- SrNiF4 (010) surface (space group #36), 14.3 Å film: LDA (remark: not the ground state; doubtful: it includes the strain energy of another functional's geometry) γ_surf 0.60 J/m2
- YZnRhGe2 (space group I-4m2), (100) surface, 6.0 Å film: r²SCAN+rVV10 γ_surf 1.68 J/m2
- Pu2Pd2In (space group P4/mbm), (100) surface, 3.7 Å film: PET-OMat-S (machine-learned potential) (remark: not the ground state) γ_surf 1.06 J/m2
- Ba2Au2Sn (010) surface (space group #71), 12.8 Å film: PET-OMat-S (machine-learned potential) γ_surf 0.35 J/m2
- V4Mo5 (110) surface (space group #139), 6.5 Å film: PET-OMat-S (machine-learned potential) γ_surf 2.72 J/m2
- Rh3BSn (100) surface (space group #140), 11.4 Å film: r2SCAN γ_surf 1.69 J/m2
- MgYAu2Zn2 (11-20) surface (space group #164), 4.4 Å film: HSE06 (remark: doubtful: it includes the strain energy of another functional's geometry) γ_surf 1.07 J/m2
- Li2AgAsS4 (space group I-42m), (100) surface, 13.9 Å film: r2SCAN γ_surf 0.51 J/m2
- Nb5Ir4Pd (101) surface (space group #123), 5.6 Å film: r²SCAN+SOC (remark: doubtful: it includes the strain energy of another functional's geometry) γ_surf 2.84 J/m2
- In3Sn (space group I4/mmm), (100) surface, 4.7 Å film: r2SCAN γ_surf 0.44 J/m2
- RuRh2Pd (space group P4/mmm), (110) surface, 7.6 Å film: r2SCAN γ_surf 2.52 J/m2
- RbZnP (11-20) surface (space group #187), 8.1 Å film: HSE06 γ_surf 0.41 J/m2
- ScPdIn2 (001) surface (space group #63), 10.9 Å film: LDA (remark: doubtful: it includes the strain energy of another functional's geometry) γ_surf 1.57 J/m2
- K2ZnF4 (space group I4/mmm), (001) surface, 13.0 Å film: HSE06 γ_surf 0.20 J/m2
- LaY4P5 (space group Immm), (010) surface, 11.4 Å film: SevenNet-0 (machine-learned potential) γ_surf 0.67 J/m2
- ZrCuGeAs (100) surface (space group #129), 7.4 Å film: PBEsol γ_surf 1.63 J/m2
- Nb3IrPt2 (110) surface (space group #123), 6.0 Å film: vdW-DF-C09 (remark: doubtful: it includes the strain energy of another functional's geometry) γ_surf 3.11 J/m2
- BaYBi (100) surface (space group #139), 9.8 Å film: GAM (remark: doubtful: it includes the strain energy of another functional's geometry) γ_surf 0.62 J/m2
- PdNi4Cu4 (space group I4/mmm), (100) surface, 7.6 Å film: HSE06 (remark: doubtful: it includes the strain energy of another functional's geometry) γ_surf 1.04 J/m2
- HfNb2MoC4 (010) surface (space group #12), 4.7 Å film: MACE-MPA-0 (machine-learned potential) γ_surf 2.68 J/m2
- ThCrS3 (001) surface (space group #62), 8.8 Å film: SevenNet-0 (machine-learned potential) (remark: not the ground state) γ_surf 0.57 J/m2
- Rb4GaI5 (110) surface (space group #79), 15.9 Å film: HSE06 γ_surf 0.13 J/m2
- ZrTaSi (space group I4/mmm), (001) surface, 7.3 Å film: LDA (remark: doubtful: it includes the strain energy of another functional's geometry) γ_surf 2.00 J/m2
- ordered HgS0.4Te0.6 (100) surface (space group #119), 4.4 Å film: PBEsol (remark: doubtful: the cells may differ in a second way, such as a distortion that only some of them made, so their differences needn't come from the stated change) γ_surf 0.15 J/m2